Simulation summary

[MACE-MPA-0 (machine-learned potential)] Bi2AsSe (R-3m), (11-20) facet, 10.2 Å slab: surface energy = 0.3 J m-2
[r²SCAN] SnHgYb (P63mc), (11-20) facet, 7.2 Å slab (remark: doubtful: it includes the strain energy of another functional's geometry): surface energy = 0.9 J m-2
[GGA-PBEsol] BaLaPd2Sb2 (P-3m1), (11-20) surface, 6.8 Å film: surface energy = 1.0 J m-2
[r2SCAN+SOC] Zn2IrTi (F-43m), (110) facet, 6.5 Å slab (remark: doubtful: the cell's symmetry or starting geometry may have kept it from a lower structure): surface energy = 1.7 J m-2